indium phosphide InP (F$\bar{4}$3m), Ti_In at the In core of the 30° Shockley partial dislocation, Burgers vector 1/6⟨112⟩, line along ⟨110⟩, glide plane (111), core structure: glide set, with its core atoms paired along the line, one defect per 16.7 Å of line
functional: r2SCAN
d$_{NN}$(Ti) at the dislocation core, q = 0: 2.43 Å
Löwdin charge on Ti at the dislocation core in charge state 0: 0.91 e
m$_{Hirshfeld}$(Ti) at the dislocation core, q = 0: 0.86 μB
core-centre distance of the minimum-energy site, charge 0: 3.3 Å
excess Voronoi cell volume in the defect-free core at its preferred segregation site (charge state 0): -0.6 %